Simulation summary

Compound & Space group & System & Method & Remark & Largest spin moment on one atom [μB] & experiment \\
\hline
CoMgGeO$_4$ & #74 & - & PBEsol+U & - & 2.688 & - \\
manganese selenide & #166 & - & PBE+U & - & 4.473 & - \\
MnCdS$_2$ & #160 & - & HSE06 & not the ground state & 4.499 & - \\
MnPtS4 & P2/m & sheet, 1 layer & LDA (VWN)+U & - & 3.403 & - \\
Cr$_2$MgSe$_4$ & #227 & - & r2SCAN0 & - & 3.234 & - \\
Ge$_{23}$AsSi$_8$ & #156 & - & LDA & doubtful & 0.000 & - \\
NiBrI & #160 & - & rev-vdW-DF2 & - & 1.232 & - \\
Mo$_2$PbCaO$_8$ & #82 & point defect $\mathrm{Cl_{O}}$ (site 1 of 2), x_Cl = 12.5% & r²SCAN & doubtful & 0.407 & - \\
rutile manganese(II) fluoride(001) slab & - & d$_{slab}$ = 9.9 Å & WC & not the ground state & 4.477 & - \\
MnNiF4 & Cmmm & - & r2SCAN+rVV10 & - & 4.147 & - \\
A-type gadolinium oxide(0001) slab & - & d$_{slab}$ = 17.5 Å & PBEsol & - & 6.778 & - \\
RuCoNa$_2$O$_4$(010) slab & #12 & d$_{slab}$ = 4.5 Å & PBE & - & 2.299 & - \\
cubic perovskite rubidium manganese fluoride & - & - & r²SCAN & not the ground state & 4.633 & - \\
ordered Sn$_{0.25}$Ge$_{0.75}$ & #164 & point defect $\mathrm{In_{Ge}}$ (site 2 of 3), 1-in-24 replacement & HSE06 & - & 0.050 & - \\
molybdenum trifluoride & #167 & - & vdW-DF-cx & - & 2.313 & ordered moment = 3 μB (distorted ReO3 type, for Mo) \\
SiGeN$_2$O & #4 & point defect $\mathrm{F_{O}}$, x_F = 16.7% & PBEsol & doubtful & 0.333 & - \\
ErTlSeTe & R3m & (11-20) surface, 4.3 Å film & PBE & - & 2.713 & - \\
strontium titanate & #160 & neutral point defect $\mathrm{Va_{Sr}}$, simulation box of 35 atoms & PBE & - & 0.129 & - \\
Rb3Cr2Cl9 & P63/mmc & - & r²SCAN & - & 2.901 & - \\
rock-salt BaTe & Fm-3m & Sb substituting for Te, 1 in 16 & r²SCAN & doubtful & 0.467 & - \\
ordered Ge$_{0.5}$Si$_{0.5}$CrTe$_3$ & #146 & - & HSEsol & - & 3.320 & - \\
VTaO4 & I-4m2 & (100) surface, 7.7 Å film & r2SCAN+rVV10 & - & 1.826 & - \\
FeTaO4 & P21/c & (001) surface, 5.1 Å film & PBEsol & not the ground state & 3.900 & - \\
O3-type sodium chromium disulfide & - & - & HSEsol & - & 2.890 & ordered moment = 2.48 μB (for Cr, powder neutron diffraction) \\
ordered TiCl$_{1.5}$Br$_{1.5}$ & #8 & - & optB88-vdW & - & 0.889 & - \\
ordered W$_{0.5}$Mo$_{0.5}$O$_3$ & #103 & vanadium on the Mo site, 1-in-4 replacement & r²SCAN & - & 0.157 & - \\
zinc-blende aluminum phosphide & #216 & neutral point defect $\mathrm{Va_{P}}$, simulation box of 54 atoms & r2SCAN+D3(BJ) & - & 0.054 & - \\
nickel tungstate(001) slab & #13 & d$_{slab}$ = 4.9 Å & PBEsol & - & 1.458 & - \\
olivine-type lithium manganese arsenate & - & - & r²SCAN & not the ground state & 4.202 & - \\
VTiO$_4$ & #8 & - & r²SCAN & - & 1.027 & - \\
CrOCl & Pmmn & sheet, 2 layers & HSEsol & - & 2.465 & - \\
MgCuZn₄O₆ (magnesium copper zinc oxide) & P3m1 & - & PBE & - & 0.307 & - \\